First-principles data

| Compound | System | Method | Remark | ΔE_f (charge +1) [eV] | ΔE_f (charge -1) [eV] |
|---|---|---|---|---|---|
| N on O's site in amorphous InGaZnO4 of low density (5.24 g/cm³) | at an O site originally bonded to Ga at 1.82 Å, In at 2.15 Å, In at 2.19 Å, Fermi level at the conduction band minimum, against ½N2 and ½O2 | HISS | a learned potential made the glass; not checked against measurements, and a related check on crystals missed; one site in one model | 6.93 | 4.33 |